Calculated properties

| Formula | Symmetry | Theory | Remark | Result |
|---|---|---|---|---|
| MoHgInF6 | P312 | DFT-PBEsol | without LO-TO splitting | ω_max(Γ) 614 1/cm |
| MgCd4ZnO6 | Pm, No. 6 | DFT-HSE06 | - | crystal density 4.886 g/cm^3; mean distance to the closest neighbouring atom 2.043 Å; cell parameter a 5.959 Å; b-axis lattice constant 6.063 Å; lattice parameter c 5.977 Å; angle β between the conventional lattice vectors a and c 90.79 deg |